compound; system; method; result
a 4-atom Ni cluster on bare monoclinic HfO2(-111); lowest heaped or upright form; r2SCAN+rVV10; "minimum Ni–Ni distance within the cluster 2.22 Å; minimum distance to surface O atoms 1.91 Å; Bader net charge on the supported cluster (positive = electron-deficient) 0.30 e; net Hirshfeld spin moment of the cluster 2.2 μ_B; cluster–substrate binding energy excluding the relaxation of the detached cluster (positive = bound) 5.71 eV"
W(110)-supported Ni5 cluster; lowest heaped or upright form; r2SCAN+rVV10; "minimum Ni–Ni distance within the cluster 2.28 Å; minimum distance to surface W atoms 2.38 Å; Bader net charge on the supported cluster (positive = electron-deficient) -1.38 e; net Hirshfeld spin moment of the cluster 1.2 μ_B; cluster–substrate binding energy excluding the relaxation of the detached cluster (positive = bound) 13.44 eV"
Ni_2/α-cristobalite SiO2(101) with 4.9 single Si–OH groups per nm²; lowest heaped or upright form; r2SCAN+rVV10; "minimum Ni–Ni distance within the cluster 2.10 Å; minimum distance to surface O atoms 2.03 Å; Bader net charge on the supported cluster (positive = electron-deficient) 0.17 e; net Hirshfeld spin moment of the cluster 2.1 μ_B; cluster–substrate binding energy excluding the relaxation of the detached cluster (positive = bound) 1.54 eV"